When Mg at the (21-31) twin boundary in hcp Ru (substituting on the most compressed Ru site, one solute atom per 0.93 nm²) is calculated with DFT-r2SCAN (remark: this method missed its lab check), the impurity segregation energy with respect to the substitutional position in bulk Ru (negative = attractive) is -0.20 eV.